Simulation summary

compound  symmetry  case  method  result
NaLiNb2O6  R3  neutral Li-on-Na antisite, 40-atom cell, from the pure elements  DFT-PBEsol  formation energy E_f -0.28 eV
WNbCN  P3m1  (11-20) surface plane, film 8.8 angstroms in thickness  DFT-PBE  D(E) averaged from about 0.2 eV below to about 0.2 eV above E_F 0.526 states/eV per atom
orthorhombic lanthanum orthotantalate  -  -  DFT-PBEsol  formation enthalpy -3.29 eV/atom
rhombohedral CrCl3  R-3  sheet, 2 layers  DFT (LDA)  magnetization M 0.75 μB/atom